First-principles data

| Compound | Space group | Method | Remark | E_f [eV per atom] | observed |
|---|---|---|---|---|---|
| Ga2Pt2Rh | P-3m1 | HSE | doubtful: it includes the strain energy of another functional's geometry | -0.74 | - |
| PdNiSb | F-43m | TM | doubtful: it includes the strain energy of another functional's geometry | -0.24 | - |
| Cu3VO6 | Cmc21 | HSE | - | -1.19 | - |
| Zn3AsPO8 | P1 | r²SCAN | - | -1.85 | - |
| Pd2AsTe | P21/c | AM05 | doubtful: it includes the strain energy of another functional's geometry | -0.29 | - |
| TlGa3S4 | I422 | LDA | - | -0.60 | - |
| InAu8 | C2/m | r2SCAN-L | doubtful: it includes the strain energy of another functional's geometry | -0.03 | - |
| SnPd8Sb2 | C2/m | BEEF-vdW | doubtful: it includes the strain energy of another functional's geometry | -0.42 | - |
| RuWV4 | Cmmm | r2SCAN+SOC | - | -0.25 | - |
| CuGe4 | P3121 | GGA-PBEsol | - | 0.15 | - |
| Sn2Pd6Si | P-62m | PET-MAD-S 1.6 (machine-learned potential) | - | -0.60 | - |
| Nb2IrSi2 | P4/mbm | r2SCAN+SOC | - | -0.72 | - |
| CdAg2GeS4 | Pna21 | r2SCAN+rVV10 | - | -0.49 | - |
| Ni3GeTe2 | P63/mmc | rMS-RPBEl | doubtful: it includes the strain energy of another functional's geometry | -0.30 | - |
| NbRhNi2 | Pmmn | r2SCAN-L | doubtful: it includes the strain energy of another functional's geometry | -0.36 | - |
| Mg3La3Au2In | P-62m | HSE | doubtful: it includes the strain energy of another functional's geometry | -0.59 | - |
| TlCdF2Cl | P4mm | LDA | - | -1.89 | - |
| Cu2NpGe2 | I4/mmm | LDA | doubtful: it includes the strain energy of another functional's geometry | -0.05 | - |
| Zr2TeSe3 | Cm | r²SCAN | - | -1.25 | - |
| Ca3SiO4Br2 | P-1 | MACE-MPA-0 (machine-learned potential) | - | -2.91 | - |
| InRuSc2 | P4/mmm | r²SCAN | - | -0.67 | - |
| Ba3Pd2Zn4 | C2/m | r²SCAN | - | -0.41 | - |
| TiVCrMn | P4mm | vdW-DF2 | doubtful: it includes the strain energy of another functional's geometry | -0.07 | - |
| In2CaSr2As4 | C2/m | LDA | doubtful: it includes the strain energy of another functional's geometry | -0.83 | - |
| NiYF5 | C2/c | r²SCAN | not the ground state | -3.46 | - |
| SnPbGe3Si | Cm | GGA-PBEsol | - | 0.15 | - |
| La2Pt2SiGe3 | Amm2 | BEEF-vdW | doubtful: it includes the strain energy of another functional's geometry | -0.87 | - |
| PbSr3Te4 | P4/mmm | GGA-PBEsol | - | -1.39 | - |
| Nb5TiC2As2 | Amm2 | r²SCAN | - | -0.79 | - |
| lithium chloride | F-43m | LAK | doubtful: it includes the strain energy of another functional's geometry | -2.13 | LiCl (Fm-3m): formation enthalpy = -405.7 kJ/mol (298 K) |
| VMoF6 | R-3 | r²SCAN | - | -2.95 | - |
| Pd3Nb | P63/mmc | LDA | - | -0.46 | - |